Simulation summary

compound & symmetry & system & method & result \\
\hline
Ti$_2$Pd$_3$Ag & P4mm & - & PBEsol & density of electronic states g(E) within roughly 0.2 eV on either side of the Fermi level 0.445 states/eV per atom; unscreened plasma energy averaged over polarisation directions 3.731 eV; ħω_p,ab 4.124 eV; c-axis Drude plasma frequency 2.782 eV; orientationally averaged ρλ figure of merit 17.38 10⁻¹⁶ Ω m²; (ρλ)_ab 14.03 10⁻¹⁶ Ω m² \\
CaAuSb & P6$_3$mc & - & PET-OMAD-S (machine-learned potential) & bulk modulus K 61 GPa \\
SrRuRhP$_2$ & I-4m2 & - & HSE06 & bulk modulus K 101 GPa \\
Ca$_2$AgO$_6$I & R3 & - & PBEsol & volume 14.4 A^3/atom \\
CaNb$_2$Ir$_2$ & I4/mmm & - & HISS & density of electronic states g(E) within roughly 0.2 eV on either side of the Fermi level 0.372 states/eV per atom \\
Sn2Ge2Te5Se3 & P1 & - & PBEsol & mean bond length at the Te site for 2-fold coordination 2.694 Å \\
Bi2O2Se & I4/mmm & at 10 GPa & LDA & theoretical minimum direct band gap 1.603 eV \\
ReVS3Se & P3m1, No. 156 & - & rVV10 & bulk modulus K 51 GPa \\